Task: estimate the DD-PBE0 on HSE06 geometries result for the complex formed by B incorporated on the Al sublattice and Be incorporated on the Al sublattice in wurtzite AlN (charge 0, spin 1/2, about C1 symmetry, nucleus: Al with 4 N at 1.87 to 1.95 Å, 1.95 Å from the atom with the most spin).
Answer: quadrupole coupling constant C_Q(²⁷Al) 5.53 MHz and net spin within the atom's Voronoi cell 0.000 electrons